## ScIn2Al2N5 (Cm, monoclinic)
PET-MAD-S 1.6+D3(BJ) (machine-learned potential) results
elastic Debye temperature: 540.7 K

## TeAsI (P21/m, monoclinic), nanosheet, 1 layer thick
GW (G0W0@r2SCAN) results
calculated band gap: 2.10 eV